DFT results

When interstitial copper diffusion in V2N (space group P-31m) is calculated with r²SCAN (remark: not checked against measurements), the migration barrier (within the (001) plane) is 1.26 eV, the migration barrier (in all three dimensions) is 2.19 eV and the solution energy at the highest saddle (against bulk Cu) is 6.08 eV. When nickel diffusing by the vacancy mechanism in TiSi2 (space group Fddd) (substituting for Ti, as a complex with a vacant Ti site, axes ordered a < b < c) is calculated with r²SCAN (remark: not checked against measurements; an upper bound; may be too low, as another hop didn't converge; activation energies built on it missed their lab check), the migration barrier (along [110]) is 4.10 eV and the top of the highest hop in which the guest moves (above the lowest guest-vacancy pair) is 3.07 eV. We ran RPBE on the Y adatom on Y-terminated C15 Al2Y(100) (ideal cut, lowest-energy termination) (remark: the same calculation in r2SCAN missed its lab check on pure metals' adatoms; its lowest form is Y on Al's site plus Al adatom; uses lower magnetic states in which it wasn't relaxed; this ideal face wouldn't be stable in equilibrium) and found that its migration barrier (along the slower of two perpendicular surface axes) is 1.26 eV, its activation energy of diffusion, formation plus migration (along the slower of two perpendicular surface axes, stoichiometric crystal at 300 °C) is 1.64 eV, its migration barrier counted from the lowest metastable state on its path (along the slower of two perpendicular surface axes) is 0.71 eV, its migration barrier (along the faster of two perpendicular surface axes) is 0.69 eV, its activation energy of diffusion, formation plus migration (along the faster of two perpendicular surface axes, stoichiometric crystal at 300 °C) is 1.07 eV and its migration barrier counted from the lowest metastable state on its path (along the faster of two perpendicular surface axes) is 0.15 eV. When gold diffusing by the vacancy mechanism in Mo2N (space group I41/amd) (substitutional on the Mo site, paired with V_Mo) is calculated with RPBE on r²SCAN geometries (remark: not checked against measurements; the host's order may not be its lowest; the perfect host can distort, which makes this less sure; the ideal crystal is unstable in this method; activation energies built on it missed their lab check), the migration barrier (in all three dimensions) is 3.02 eV and the top of the highest hop in which the guest moves (above the lowest guest-vacancy pair) is 2.50 eV. We ran GGA-PBEsol on diffusion of the Sc vacancy in bulk Al3Sc (remark: the same calculation in r2SCAN missed its lab check) and found that its migration barrier is 3.52 eV. When hafnium diffusing by the vacancy mechanism in TiAl3 (space group I4/mmm) (substitutional on the Al site, paired with V_Al) is calculated with PBEsol on r²SCAN geometries (remark: not checked against measurements; an upper bound; activation energies built on it missed their lab check), the migration barrier (within the (001) plane) is 1.62 eV, the upper bound on the migration barrier (in all three dimensions) is 2.23 eV and the top of the highest hop in which the guest moves (above the lowest guest-vacancy pair) is 0.74 eV. When interstitial zirconium diffusion in 4H-SiC (path: the lowest for long-range travel within one plane, charge +4) is calculated with GGA-PBEsol (remark: not checked against measurements), the migration barrier is 1.83 eV, the migration volume (positive if pressure raises the barrier) is -0.7 Å³, the slope of the migration barrier with tensile biaxial strain in the (001) plane is 67 meV/%, the slope of the migration barrier with tensile strain under uniaxial stress along [100] (minimum over orientations) is -23 meV/% and the slope of the migration barrier with tensile strain under uniaxial stress along [100] (maximum over orientations) is 58 meV/%. When interstitial cobalt diffusion in V2AlC (space group P63/mmc) is calculated with optB86b-vdW on r²SCAN geometries (remark: not checked against measurements), the migration barrier (within the (001) plane) is 0.40 eV, the upper bound on the migration barrier (in all three dimensions) is 5.05 eV and the solution energy at the highest saddle (against bulk Co) is 2.38 eV.